First-principles data

tetragonal ZrMnGa₂ [P4/mmm] by r2SCAN -> L* value 77, a* (CIELAB colour) -2, CIE b* 3, C* value in CIELAB color space 3
SrMg2Ag [Cmcm] by r2SCAN -> L* value 84, a* (CIELAB colour) -2, CIE b* -9, C* value in CIELAB color space 10
monoclinic Au₅Ga₂Sn₂ [C2/m] by r2SCAN -> L* value 87, a* (CIELAB colour) 2, CIE b* 3, C* value in CIELAB color space 3
monoclinic La₄RuAu₃ [Pm] by r2SCAN -> L* value 77, a* (CIELAB colour) 1, CIE b* 4, C* value in CIELAB color space 4
orthorhombic Sr₃Bi₄ [Cmcm] by r2SCAN+rVV10 -> L* value 76, a* (CIELAB colour) 1, CIE b* 3, C* value in CIELAB color space 3
tetragonal BaAuIn₂Al [I4mm] by r2SCAN -> L* value 79, a* (CIELAB colour) 5, CIE b* 2, C* value in CIELAB color space 5
monoclinic Ca₂Pt₂InGa₃ [Cm] by r2SCAN -> L* value 77, a* (CIELAB colour) 3, CIE b* 1, C* value in CIELAB color space 3
tetragonal Ca₄Au₃As [I4/mmm] by r2SCAN -> L* value 82, a* (CIELAB colour) -3, CIE b* 4, C* value in CIELAB color space 5
La2NiAg3 [Pmm2] by r2SCAN -> L* value 78, a* (CIELAB colour) 1, CIE b* -2, C* value in CIELAB color space 2
trigonal ScZrSnC [P3̄m1] by r2SCAN -> L* value 78, a* (CIELAB colour) -4, CIE b* 8, C* value in CIELAB color space 8
tetragonal La₂IrIn [P4/mmm] by r2SCAN -> L* value 78, a* (CIELAB colour) 2, CIE b* 1, C* value in CIELAB color space 2
orthorhombic MoMnB₃ [Cmcm] by r2SCAN -> L* value 81, a* (CIELAB colour) 0.00, CIE b* 0.00, C* value in CIELAB color space 0.00
orthorhombic Sc₂PdCuAl₄ [Amm2] by r2SCAN -> L* value 79, a* (CIELAB colour) 1, CIE b* 5, C* value in CIELAB color space 5
tetragonal MgAu₅Ga [P4/mmm] by r2SCAN -> L* value 90, a* (CIELAB colour) -2, CIE b* 15, C* value in CIELAB color space 15
tetragonal Ti₃CrIr₂ [P4/mmm] by r2SCAN -> L* value 79, a* (CIELAB colour) 0.00, CIE b* 2, C* value in CIELAB color space 2
tetragonal Ni₆GeSb [P4/mmm] by r2SCAN -> L* value 84, a* (CIELAB colour) 0.00, CIE b* 10, C* value in CIELAB color space 10
orthorhombic Sc₂HfCo [Pnma] by r2SCAN -> L* value 78, a* (CIELAB colour) 1, CIE b* 1, C* value in CIELAB color space 2
tetragonal Ba₂NiPdN [P4/mmm] by r2SCAN -> L* value 73, a* (CIELAB colour) 1, CIE b* -1, C* value in CIELAB color space 1
Sr2Zn3GaSn4 [P-4m2] by r2SCAN -> L* value 80, a* (CIELAB colour) 1, CIE b* -1, C* value in CIELAB color space 1
BaPdPtSn2 [P4/nmm] by r2SCAN -> L* value 81, a* (CIELAB colour) 1, CIE b* 16, C* value in CIELAB color space 16
hexagonal Ti₄C₂AsTe [P6̄m2] by r2SCAN -> L* value 72, a* (CIELAB colour) 0.00, CIE b* 2, C* value in CIELAB color space 2
Au2In3Sn [R3m] by r2SCAN -> L* value 90, a* (CIELAB colour) -3, CIE b* 0.00, C* value in CIELAB color space 3
tetragonal YPdPt₂ [P4/mmm] by r2SCAN -> L* value 79, a* (CIELAB colour) -1, CIE b* -1, C* value in CIELAB color space 2
B2 ZrOs by r2SCAN -> L* value 79, a* (CIELAB colour) -3, CIE b* -1, C* value in CIELAB color space 3
rhombohedral Mg₂Au₄ZnAl [R3̄m] by r2SCAN -> L* value 92, a* (CIELAB colour) -3, CIE b* -2, C* value in CIELAB color space 4
orthorhombic LaPtCuGa₅ [Imm2] by r2SCAN -> L* value 83, a* (CIELAB colour) 0.00, CIE b* 1, C* value in CIELAB color space 1
BaNi2Ga9 [P6/mmm] by r2SCAN -> L* value 86, a* (CIELAB colour) -1, CIE b* 1, C* value in CIELAB color space 1
orthorhombic MgPd₃Au₂ [Cmmm] by r2SCAN -> L* value 80, a* (CIELAB colour) 1, CIE b* 4, C* value in CIELAB color space 4
cubic CeNi₂ [Fd3̄m] by r2SCAN -> L* value 84, a* (CIELAB colour) -3, CIE b* 2, C* value in CIELAB color space 3
TaNbCu2Al2 [Amm2] by r2SCAN -> L* value 79, a* (CIELAB colour) 0.00, CIE b* 4, C* value in CIELAB color space 4
tetragonal Co₂AuAl₃ [P4/mmm] by r2SCAN -> L* value 72, a* (CIELAB colour) -1, CIE b* -3, C* value in CIELAB color space 3
monoclinic ScZrTi₂N₄ [P2/m] by r2SCAN -> L* value 79, a* (CIELAB colour) 8, CIE b* 55, C* value in CIELAB color space 55